{"compound": "ferroelectric Pca2_1 Hf0.5Zr0.5O2(001) film sandwiched between W(110) electrodes under short-circuit conditions", "system": "8 cation planes thick, ordered alloy, bcc W strained to fit the film, single domain, polarization counted from cubic fluorite, with Ga in place of all the outermost cations and 1/2 O removed for each outermost cation at its top interface, polarized away from the top interface", "method": "r²SCAN+rVV10", "remark": "not checked against measurements", "average out-of-plane polar off-centering of cations relative to anions in the bulk [Å]": 0.29}
{"compound": "short-circuited V(001)/PbZr0.5Ti0.5O3(001)/V(001) capacitor with a tetragonal P4mm film", "system": "16 cation planes thick, ending in (Zr,Ti)O2 below and PbO above, ordered alloy, bcc V strained to fit the film, single domain, polarized toward the top interface", "method": "r²SCAN+rVV10", "remark": "not checked against measurements", "average out-of-plane polar off-centering of cations relative to anions in the bulk [Å]": 0.42}
{"compound": "a shorted capacitor of wurtzite Al0.67Sc0.33N (0001) between Ti-ended TiN(111) electrodes", "system": "8 cation planes thick, ordered alloy with zigzag chains of the rarer cation, rock-salt TiN strained to fit the film, abrupt single-domain model, with 1 N removed and 1 O added for each outermost cation at its top interface, polarized away from the top interface", "method": "r²SCAN+rVV10", "remark": "not checked against measurements", "average out-of-plane polar off-centering of cations relative to anions in the bulk [Å]": 0.50}
{"compound": "wurtzite-phase Ga0.67Sc0.33N(0001) film with top and bottom CoAl(110) electrodes shorted together", "system": "t = 8 cation layers, ordered zigzag chains of minority cations, CoAl (CsCl type) strained to film, monodomain, abrupt interfaces", "method": "r²SCAN+rVV10", "remark": "not checked against measurements", "average out-of-plane polar off-centering of cations relative to anions in the bulk [Å]": 0.58}
{"compound": "shorted MIM capacitor with a wurtzite AlN(0001) dielectric and Pt(111) electrodes", "system": "8 cation planes thick, fcc Pt strained to fit the film, abrupt single-domain model, with 1/3 N added for each outermost cation at its top interface, polarized away from the top interface", "method": "r²SCAN+rVV10", "remark": "not checked against measurements", "average out-of-plane polar off-centering of cations relative to anions in the bulk [Å]": 0.59}